non-crystalline Hf₂Si₂O₅N₂, reaction Hf-N + H2O → Hf-OH + H-N of one molecule with one Hf-N bond, at one 2.17 Å bond picked as typical, with the attacked Hf bonded to 3 N and 5 O, and the leaving N to 1 Si and 3 Hf at angles of 90°, 109° and 125° to the bond by PBE0-D3(BJ) on r²SCAN+rVV10 geometries (remark: a learned potential made the glass) → calculated supercell bandgap at the Γ point prior to insertion of the molecule 4.96 eV, calculated reactant-state energy gap of the cell at the Gamma point (molecule alongside) 4.99 eV
amorphous indium gallium oxide (1:2 In:Ga) with one O replaced by F, averaged over 5 sites with the defect anion coordinated by 2 In and 1 Ga, E_F at the CBM, referenced to ½F₂ and ½O₂ by DFT-HSE06 (remark: a learned potential made the glass; not checked against measurements; some sites trap no further electrons; some of its traps are shallow in r2SCAN, and may ionise in a larger cell) → energy of formation for charge state -1 0.41 eV
SiHBr₃/C54-TiSi₂(111) (Si-terminated) by RPBE//rev-vdW-DF2 (remark: the same calculation in rev-vdW-DF2 missed its lab check; some starts fell apart, so it may be short-lived) → surface binding energy of the adsorbate, E_b (negative if bound) 0.25 eV, formation energy w.r.t. HBr(g) + SiH₄(g) + H₂(g) -1.80 eV
Cu₂O(100) surface bearing 5.6 bridging OH groups per nm², representing the native oxide of copper, MoCl5 adsorbed on a full inhibitor layer of ethanol (bound by EtOH + OH* → C2H5O* + H2O; 5.6 per nm²), less one molecule per cell,, 1.43 nm² surface unit cell by r²SCAN+rVV10 → shortest Cl–Cu distance between the molecule and the surface (Cl in the molecule, Cu in the surface) 2.57 Å, shortest Mo–O distance between the molecule and the surface (Mo in the molecule, O in the surface) 2.26 Å, height of the precursor's Mo relative to the undisturbed layer's topmost non-H atom 0.1 Å, sum of the Bader net atomic charges over the adsorbed molecule -0.89 e
tungsten-doped R3m InGaZnO₄ with a dopant concentration of 3.1×10²¹ cm⁻³ (25% of the gallium sites), periodically doped crystal, Ga and Zn segregated by layer, neutral dopants in a C_s configuration, cell held at the pristine r2SCAN size and shape, no spin-orbit interaction by LAK on r²SCAN geometries (remark: not checked against measurements; another form is close in energy, and other methods may prefer it; its carriers are neither clearly free nor bound) → mean energy of the lowest majority-spin W d level in the conduction band (above the valence band edge) 2.37 eV, bottom of the lowest majority-spin W d level in the conduction band (above the valence band edge) 2.00 eV, top of the lowest majority-spin W d level in the conduction band (above the valence band edge) 2.50 eV, occupancy f of the lowest W-d level in the CB (majority spin) 100 %, share on W of the lowest majority-spin W d level in the conduction band 69 %
aqueous-phase oxidation by the HO₂⁻ anion of the Ge–H bond in SiGe modeled as a GeH(SiH₃)F–H cluster, 1 M etchant, +3 explicit H2O, multi-step oxidation by PBE0-D3(BJ)/SMD//B3LYP-D4 (remark: this method missed its lab check; the change with temperature is unreliable; ωB97M-V's barriers for Ge and SiGe are far above those from measured etch rates) → log10 of the per-bond transition state theory rate in s⁻¹ at 80 °C in 1 M etchant -2.3
hexagonal Sn₃Zr₅ [P6₃/mcm], crystal structure from r2SCAN by DFT-PBEsol → average Fermi velocity 3.32 ×10⁵ m/s
reaction Mo((CH3)3CN)2(N(CH3)2)2* → Mo((CH3)3CN)2(N(CH3)2)* + N(CH3)2* on Mo(110) precovered with 4.6 NH per nm², 1.75 nm² surface supercell by RPBE//rev-vdW-DF2 (remark: the reactant is unbound in this method, so this means little) → E_a from the adsorbed reactant 0.30 eV
h-BN [P63/mmc], interstitial H, at the measured lattice, charge -1, atom: B with 1 H at 1.21 Å and 3 N at 1.54 Å, 1.2 Å from the defect by PBEsol ΔSCF on r²SCAN geometries (remark: such values missed their lab check, which had only other elements) → B 1s core-level shift relative to the perfect crystal -2.54 eV
a-Ta₂O₅ (4.7 OH/nm²), MoO2Cl2 adsorbed, 1.27 nm² surface unit cell by r²SCAN+rVV10 (remark: includes a surface proton's move; one patch of a glass that a learned potential made; the slab has a lower form) → adsorption-induced change in cell dipole moment, positive with the positive end outward -1.13 e Å, ZPVE contribution to the adsorption energy 0.05 eV, harmonic ΔS of adsorption at 250 °C and 1 bar -205 J/(mol K)
amorphous indium gallium oxide (3:1 In:Ga) with one O replaced by F by DFT-HSE06 (remark: a learned potential made the glass; not checked against measurements) → RMS deviation of the O vacancy filling reaction energy from its site average (source ½F₂, q = +2 unfilled and +1 filled, electron chemical potential at the CBM) 0.43 eV
gas-phase reaction Si(CH3)3(OH) → Si(CH2)(CH3)2 + H2O by ωB97M-V//PBE0-D3(BJ) (remark: not checked against measurements) → 298 K enthalpy of reaction 315.9 kJ mol⁻¹